First-principles data

SrMn₂P₂(112̄0) (P3̄m1), 3.8 Å thick film
functional: DFT (r2SCAN)
net magnetic moment μ: 1.43 μB/atom